Formula  Case  Functional  Remark  Result
polar orthorhombic (Pca21) ZrO2 with In on 6.25% of the cation sites and compensating vacancies on 1.56% of the O sites  (001) film at +2% biaxial strain, one quasi-random Zr30In2O63 cell, lowest unconstrained path found for polarization reversal in 32 formula units  HSE06 on r²SCAN+rVV10 geometries  the saddle is unconfirmed  computed band gap (at the transition state) 4.88 eV
zinc blende AlN with In on 4.17% of the cation sites and La on 4.17% of the cation sites  stress-free, one quasi-random Al44In2La2N48 cell  PBEsol  the same calculation in HSE06 missed its lab check  computed band gap (counting any defect levels) 2.67 eV
a free-standing (-111) film of 6 cation layers cut from monoclinic (P21/c) HfO2  bare, doped with 2 Nd for Hf and 1 O vacancy per 44 Å² cell, dopants in the second cation layer  r²SCAN+rVV10  not checked against measurements; includes a move of the O vacancy to the surface; the k-mesh can miss a band edge; 4f levels left out  computed band gap (counting any surface states) 4.27 eV
rs-GaN with 4.17 cation% Sr and 4.17 cation% Zr  fully relaxed Ga₄₄Sr₂Zr₂N₄₈ supercell, one special quasi-random structure  r2SCAN  the same calculation in HSE06 missed its lab check  computed band gap (counting any defect levels) 1.06 eV
La-substituted m-phase HfO₂ (P21/c) with a La cation fraction of 6.25% and a compensating O-vacancy fraction of 1.56%  Hf₃₀La₂O₆₃ SQS supercell, one configuration, matched to the polar phase's (111) plane at +3% biaxial strain, own lowest-energy orientation  HSE06 on r²SCAN+rVV10 geometries  not checked against measurements  computed band gap (counting any defect levels) 5.20 eV
wurtzite ZnO with Se on 8.33% of the anion sites  stress-free, Zn48O44Se4 cell, uniform polarization reversal through the layered hexagonal structure  HSE06 on r²SCAN+rVV10 geometries  -  computed band gap (at the transition state) 2.32 eV
PtSSe (Se-Pt-S from the bottom) on SnS₂ bilayer in AbC BcA stacking  stacking written from the bottom layer up, anion sites capitalized, lattice mismatch fully accommodated by strain  optB86b-vdW  not checked against measurements  computed band gap 0.47 eV
non-polar orthorhombic (Pbcn) Hf0.5Zr0.5O2 with Ba on 3.12% of the cation sites and W on 3.12% of the cation sites  stress-free, one quasi-random Hf15Zr15BaWO64 cell  HSE06 on r²SCAN+rVV10 geometries  not checked against measurements  computed band gap (counting any defect levels) 4.43 eV
polar orthorhombic (Pca21) ZrO2 with V on 12.5% of the cation sites and N on 6.25% of the anion sites  stress-free, one quasi-random Zr28V4O60N4 cell, uniform polarization reversal with the polar and spacer layers swapping roles  HSE06 on r²SCAN+rVV10 geometries  the polar phase is strongly distorted; a more distorted form of the stress-free polar phase is lower  computed band gap (at the transition state) 3.33 eV
one-layer GaInS₂Se sheet isostructural with α-In₂Se₃, atomic layers S-Ga-Se-In-S counted from the bottom  reversed state with the fourfold cation uppermost, in-plane lattice held at the polar value, polar state having the fourfold cation beneath  PBEsol with spin-orbit coupling  not checked against measurements  computed band gap 0.93 eV
Eu-doped polar orthorhombic ZrO₂ (Pca2₁) with Eu on 12.5% of cation sites and charge-compensating vacancies on 3.12% of O sites  fully relaxed Zr₂₈Eu₄O₆₂ supercell, one special quasi-random structure  LDA  not checked against measurements; a more distorted form of the stress-free polar phase is lower; 4f levels left out  computed band gap (counting any defect levels) 3.51 eV
1L AlTe (GaSe type) on polar 1L In₂S₃ (α-In₂Se₃ type)  GaSe-type AlTe on the fourfold side of the polar layer, 1×1 on 1×1, polar layer strained, dipole pointing toward it  HSE06 on r²SCAN+rVV10 geometries  not checked against measurements  computed band gap 1.36 eV
oxygen-substituted layered hexagonal Al₀.₇₅Sc₀.₂₅N, held flat, with O on 6.25% of anion sites and charge-compensating vacancies on 2.08% of cation sites  pinned to the wurtzite polymorph's (0001) surface mesh, biaxial in-plane strain of +2%, cation disorder from a single Al₃₅Sc₁₂N₄₅O₃ SQS  LDA  the same calculation in HSE06 missed its lab check  computed band gap (counting any defect levels) 1.83 eV
polar orthorhombic (Pca21) Hf0.5Zr0.5O2 with Mg on 6.25% of the cation sites and Nb on 12.5% of the cation sites  stress-free, one quasi-random Hf13Zr13Nb4Mg2O64 cell, uniform polarization reversal with oxygen crossing the cation planes, through Pbcm  HSE06 on r²SCAN+rVV10 geometries  -  computed band gap (at the transition state) 4.05 eV
polar Pca2₁ orthorhombic Hf₀.₅Zr₀.₅O₂  (101) thin film, -3% epitaxial strain, one Hf₁₆Zr₁₆O₆₄ SQS supercell, lowest unconstrained path found for ferroelectric switching of 32 f.u.  HSE06 on r²SCAN+rVV10 geometries  -  computed band gap (at the transition state) 5.78 eV
bilayer of WSiGeN4 (N-Si-N-W-N-Ge-N from the bottom) in AbBcBbA BcCaCcB stacking  sites labeled bottom to top, uppercase for anions and lowercase for cations  rev-vdW-DF2  not checked against measurements  computed band gap 1.27 eV